{"compound": "O adatom on a freestanding 1T-phase SnS2 monolayer", "method": "r2SCAN+rVV10", "equilibrium charge state at midgap [e]": 0.00}
{"compound": "In on Sn's site in free-standing monolayer SnSe (puckered)", "method": "dielectric-dependent range-separated hybrid r2SCAN", "equilibrium charge state at midgap [e]": -1, "most positive thermodynamically stable charge [e]": 1, "lower limit of the stable charge-state range [e]": -1}
{"compound": "Br_P in free-standing monolayer phosphorene", "method": "HSE", "equilibrium charge state at midgap [e]": 0.00, "unique stable charge state [e]": 0.00}
{"compound": "an adatom of Al on free-standing monolayer 2H-MoS2", "method": "dielectric-dependent range-separated hybrid r2SCAN", "equilibrium charge state at midgap [e]": 1, "most positive thermodynamically stable charge [e]": 1, "lower limit of the stable charge-state range [e]": 0.00}
{"compound": "S on Ga's site in free-standing monolayer GaS", "method": "HSE", "remark": "a further charge may be stable", "equilibrium charge state at midgap [e]": -1, "most positive thermodynamically stable charge [e]": 1, "lower limit of the stable charge-state range [e]": -1}
{"compound": "N_Se–V_Se complex with both defects in the same Se plane of free-standing monolayer 2H-WSe2", "method": "HSE", "equilibrium charge state at midgap [e]": -1, "most positive thermodynamically stable charge [e]": 0.00, "lower limit of the stable charge-state range [e]": -1}
{"compound": "Hf_Mo-V_Se defect pair in a free-standing 2H-MoSe2 monolayer", "method": "rev-vdW-DF2", "equilibrium charge state at midgap [e]": -1}
{"compound": "V_Ti point defect in a suspended TiS3 monolayer", "method": "dielectric-dependent range-separated hybrid r2SCAN", "equilibrium charge state at midgap [e]": 0.00, "most positive thermodynamically stable charge [e]": 0.00, "lower limit of the stable charge-state range [e]": -1}
{"compound": "silicon interstitial embedded in the layer of an unsupported 2H-MoTe2 monolayer", "method": "rev-vdW-DF2", "equilibrium charge state at midgap [e]": 0.00}
{"compound": "K adatom on a freestanding 1T-phase PtSe2 monolayer", "method": "HSE", "equilibrium charge state at midgap [e]": 1, "most positive thermodynamically stable charge [e]": 1, "lower limit of the stable charge-state range [e]": 0.00}
{"compound": "Zr_W-V_S defect pair in a free-standing 2H-WS2 monolayer", "method": "dielectric-dependent range-separated hybrid r2SCAN", "equilibrium charge state at midgap [e]": -1, "most positive thermodynamically stable charge [e]": 1, "lower limit of the stable charge-state range [e]": -2}
{"compound": "In on B's site beside an adatom of H in free-standing monolayer h-BN", "method": "rev-vdW-DF2", "equilibrium charge state at midgap [e]": -1}
{"compound": "O_Se in free-standing monolayer InSe", "method": "r2SCAN+rVV10", "equilibrium charge state at midgap [e]": 0.00}
{"compound": "Sn_Ge substitutional impurity in free-standing monolayer GeSe with a puckered honeycomb lattice", "method": "HSE", "equilibrium charge state at midgap [e]": 0.00, "unique stable charge state [e]": 0.00}
{"compound": "Bi_Ga in free-standing monolayer GaSe", "method": "dielectric-dependent range-separated hybrid r2SCAN", "equilibrium charge state at midgap [e]": 0.00, "most positive thermodynamically stable charge [e]": 2, "lower limit of the stable charge-state range [e]": -2}
{"compound": "Cl adatom on a freestanding 1T-phase HfS2 monolayer", "method": "r2SCAN+rVV10", "equilibrium charge state at midgap [e]": -1}